When the (11-20) surface of Cs2PtF6 [P-3m1] (6.2 Å film) is calculated with DFT (r2SCAN), the ionization potential (IP) is 6.2 eV.